Ba₅Bi₃ (P6₃/mcm, No. 193)
functional: r²SCAN+rVV10
nearest-neighbour Ba–Bi distance: 3.50 Å

Ag₂NpI₆ (R3, No. 146)
functional: r²SCAN+rVV10
energy above the convex hull: 9 meV/atom

Ca3Pb (Pm-3m)
functional: HSE06+SOC
300 K intrinsic carrier concentration: 8.4e+19 cm^-3
900 K intrinsic carrier concentration: 2e+20 cm^-3

TaMoN (P4/nmm, No. 129), neutral vacancy on the molybdenum sublattice, Mo-rich regime
functional: r2SCAN meta-GGA
remark: ends as Ta on Mo's site beside a vacancy of Ta
defect formation enthalpy ΔH_f: 2.11 eV

Cu₂NiBr₈ (P-1, No. 2)
functional: r²SCAN+U+rVV10
in-plane electron mass: 5.5 m0
density-of-states mass of conduction electrons: 8.6 m0
effective density of states at the conduction band edge at 300 K: 6.3e+20 cm^-3
ΔE to next CB (same spin): 0.02 eV
hole effective mass: 3.1 m0
m_h* (∥ layers): 2.2 m0

beta-oxovanadium(IV) sulfate (Pnma, No. 62), 600 K
functional: r²SCAN+U
phononic part of the thermal conductivity: 2.5 W m⁻¹ K⁻¹
monoisotopic lattice thermal conductivity: 2.6 W m⁻¹ K⁻¹
κ_ph with boundary scattering for 100 nm grains: 2.3 W m⁻¹ K⁻¹
lattice thermal diffusivity: 0.85 mm²/s
anharmonic phonon linewidth as a percentage of phonon frequency (weighted by heat capacity): 4.3

F-43m InAs(100)/P-4m2 AlInAs₂(001) [zincblende (100)] stack, lattice match 4
functional: r²SCAN+rVV10
interfacial dipole shift: -0.32 eV

TiNb14Ir (Cmmm), 193Ir Mössbauer spectrum
functional: r2SCAN meta-GGA
quadrupole splitting (QS) at the Ir site: 0.37 mm/s
EFG tensor eigenvalue V_zz for Ir: 2.36 ×10²¹ V/m²
asymmetry parameter η of the Ir EFG tensor: 0.30